* Ag4BiSb in F-43m, neutral N interstitial, 24-atom cell: r²SCAN maximum atomic displacement in the host lattice 0.730 Å
* Nb5Te4 in I4/m: HSE06 (remark: doubtful: it includes the strain energy of another functional's geometry) E_f -0.5 eV/atom